With AM05, we obtain for InAlO3 (R3c) a hole conductivity effective mass (directional harmonic mean) of 2.997 m0. Calculations on ordered LiTa0.5Nb0.5O3 (R3) with mBJ yield a hole conductivity effective mass (directional harmonic mean) of 2.241 m0. With r2SCAN+D3(BJ), we obtain for Y5In3O12 (P1) (remark: doubtful) a hole conductivity effective mass (directional harmonic mean) of 4.045 m0. Calculations on MgGeSi2O6 (R3) with MS2 yield a hole conductivity effective mass (directional harmonic mean) of 1.215 m0. Calculations on Li6Cl4IBr (Cmmm) with LDA yield a hole conductivity effective mass (directional harmonic mean) of 0.777 m0, a Voigt–Reuss–Hill shear modulus of 23.60 GPa, a Hill Young's modulus EH of 57.66 GPa, a maximum zone-centre vibrational frequency of the computational cell of 422.2 1/cm, a Voigt-Reuss-Hill Poisson ratio ν_VRH of 0.221 and a polycrystalline longitudinal elastic wave velocity vl of 4.687 km/s. Calculations on Ge2Sb2Se2S3 (Cm) with GGA-PBE (remark: doubtful: the gap is so narrow that the bands may be inverted) yield a hole conductivity effective mass (directional harmonic mean) of 0.120 m0. Calculations on Na3LiS4 (P-6m2) with GGA-PBE yield a hole conductivity effective mass (directional harmonic mean) of 0.849 m0. With r²SCAN, we obtain for a 2D sheet of beta-CdH2O2 (3 layers) (remark: doubtful) a hole conductivity effective mass (directional harmonic mean) of 1.084 m0. With LDA, we obtain for a 2D sheet of zirconium molybdate (P-3m1) (1 layer) (remark: doubtful) a hole conductivity effective mass (directional harmonic mean) of 5.345 m0. With GGA-PBEsol, we obtain for Cd6S5Se (P1) a hole conductivity effective mass (directional harmonic mean) of 0.291 m0. Calculations on BiSb3Se2Te4 (Cm) with GGA-PBE (remark: doubtful: the gap is so narrow that the bands may be inverted) yield a hole conductivity effective mass (directional harmonic mean) of 0.247 m0. With WC, we obtain for MgSiO3 (C2/m) (remark: doubtful) a hole conductivity effective mass (directional harmonic mean) of 8.820 m0. With GGA-PBE, we obtain for ZnHfO3 (R3c) a hole conductivity effective mass (directional harmonic mean) of 2.710 m0. Calculations on Mg3Zn2HgO6 (C2) with GGA-PBEsol yield a hole conductivity effective mass (directional harmonic mean) of 0.619 m0, a Voigt–Reuss–Hill shear modulus of 35.04 GPa, a Hill Young's modulus EH of 95.92 GPa, a maximum zone-centre vibrational frequency of the computational cell of 541.6 1/cm and an energy relative to the composition-weighted average of MgZnO2 and MgHgO2 in their P-4m2 forms of 0.513 meV per atom. With r²SCAN, we obtain for a 2D sheet of ordered Sn0.25Si0.75SSe a hole conductivity effective mass (directional harmonic mean) of 0.401 m0 and an average in-plane Young's modulus of the sheet of 92.20 N/m. Calculations on ScInAlN3 (P3m1) with GGA-PBEsol yield a hole conductivity effective mass (directional harmonic mean) of 0.696 m0, a Voigt–Reuss–Hill shear modulus of 127.2 GPa, a Hill Young's modulus EH of 318.3 GPa, a C11 of 405.1 GPa and a C12 of 134.3 GPa. Calculations on ordered BaI1.75Cl0.25 (Pm) with LDA (remark: doubtful) yield a hole conductivity effective mass (directional harmonic mean) of 0.925 m0. With GGA-PBEsol, we obtain for InGa2AlS6 (R3) a hole conductivity effective mass (directional harmonic mean) of 0.615 m0 and an energy relative to the composition-weighted average of Ga3AlS6 and In3AlS6 in their R3 forms of 7.885 meV per atom. In experiments on GaP (F-43m), the hole mass is 0.67 m_e (sphalerite). With GGA-PBEsol, we obtain for zinc-blende GaP (F-43m) a hole conductivity effective mass (directional harmonic mean) of 0.206 m0. With rev-vdW-DF2, we obtain for Hf3SSe5 (Cm) a hole conductivity effective mass (directional harmonic mean) of 0.319 m0. With LDA, we obtain for SiGeCOS (Cc) (remark: doubtful) a hole conductivity effective mass (directional harmonic mean) of 2.386 m0. Calculations on HfSnGe2Si4O16 (C2) with GGA-PBE yield a hole conductivity effective mass (directional harmonic mean) of 3.693 m0, a Voigt–Reuss–Hill shear modulus of 21.94 GPa, a Hill Young's modulus EH of 42.62 GPa, a maximum zone-centre vibrational frequency of the computational cell of 1068 1/cm and an energy relative to the composition-weighted average of SnGeSi2O8 and HfGeSi2O8 in their C2 forms of 0.430 meV per atom. Calculations on a 2D sheet of kawazulite (Bi2Te2Se) (1 layer) with PBE+D3(BJ) yield a hole conductivity effective mass (directional harmonic mean) of 0.337 m0. Calculations on SnPb3I8 (P-3m1) with LDA (remark: doubtful) yield a hole conductivity effective mass (directional harmonic mean) of 0.600 m0.